First-principles data

[DD-RSH-CAM] monoclinic As2Se3 (P21/c), Au on As's site, on the 4e site with 3 Se neighbours at a mean 2.43 Å: distance from the Au atom to its nearest neighbour, Se (charge -2) = 2.45 Å, displacement of the Au atom from the lattice site (charge -2) = 1.30 Å